DFT results

We ran r2SCAN (VASP) on Sc substituting for Al at an intrinsic stacking fault (ISF) on (111) in cubic AlN (No. 216) (charge 0) and found that its net atomic charge of Sc from Bader analysis, site nearest the fault plane is 1.9 e, its minimum Sc–N separation for the site nearest the fault plane is 2.042 Å, its off-center displacement of Sc at the site closest to the fault plane is 0.04 Å, its Bader charge of Sc far from the fault is 1.8 e, its shortest Sc–N bond length far from the fault is 2.044 Å and its Sc off-site displacement (far from the fault plane) is 0.00 Å. When Zr on Sc's site next to Zr on Sc's site in cubic Sc2O3 (Ia-3) (charge 0, on the Sc site with 6 O at 2.08 to 2.16 Å) is calculated with r2SCAN, the Bader partial charge q on one scandium atom lying 4.8 Å from the defect center is 2.07 e and the Bader partial charge q on one oxygen atom lying 5.1 Å from the defect center is -1.38 e. When scandium diffusion via vacancies in cubic RuTi (No. 221) (on Ti's site, paired with a vacancy of Ti) is calculated with r2SCAN, the scandium Bader net charge in the minimum-energy state is 1.49 e, the μ(Sc) in the lowest-energy state is 0 μB, the ground-state relaxation volume is -2.3 Å³, the d$_{min}$(Sc-Ru) in the lowest-energy configuration is 2.66 Å and the d$_{min}$(Sc-Ti) in the lowest-energy configuration is 3.07 Å. When one Sc atom on free-standing monolayer 1H-MoTe2 with two Te vacancies, one in each face and as close as they can be (where it lands) is calculated with r2SCAN+rVV10, the Bader charge on the Sc atom is 1.38 e, the m$_{Hirshfeld}$(Sc) is 0.03 μB, the total spin moment of the cell is 1 μB, the nearest-neighbour Sc–Mo distance is 2.62 Å and the nearest-neighbour Sc–Te distance is 3.10 Å. When Sc migration by the vacancy mechanism in ZrSi2 (Cmcm) (on Zr's site, paired with a vacancy of Zr, axes c < a < b) is calculated with r2SCAN, the scandium Bader net charge in the minimum-energy state is 1.47 e, the μ(Sc) in the lowest-energy state is 0 μB, the ground-state relaxation volume is -8.0 Å³ and the d$_{min}$(Sc-Si) in the lowest-energy configuration is 2.72 Å.